Simulation summary

formula  symmetry  system  functional  remark  result
Pt₂CuAl  P4mm  -  PET-MAD-S 1.6 (machine-learned potential)  -  lowest optical phonon at the zone centre (negative if imaginary) 84.63 cm⁻¹
ScIn₃GaN₅  R3m  -  GGA-PBEsol  -  volume 14.4 Å³/atom
Ge₃Si₇  Imm2  [010] axis strained uniaxially by +0.5%  HSE06  -  volume 20.9 Å³/atom
MnAu₂Ga  Fm3̄m  -  HSE06  without LO-TO splitting  highest zone-center phonon 169 cm-1
alpha-NbPd₃  -  +5.4% shear, axes [110] and [001]  r²SCAN  -  lowest optical phonon at the zone centre (negative if imaginary) 135.1 cm⁻¹
TiPtAl₂  Fm3̄m  -  EAM (force field)  -  lowest optical phonon at the zone centre (negative if imaginary) 119.4 cm⁻¹
In₄AlSb₅  I4̄m2  +1.5% shear, axes [110] and [001]  PET-OMat-S+D3(BJ) (machine-learned potential)  -  lowest optical phonon at the zone centre (negative if imaginary) 26.55 cm⁻¹
Zr₃Rh₂Cu  P4/mmm  -  LDA  -  computed band gap 0.00 eV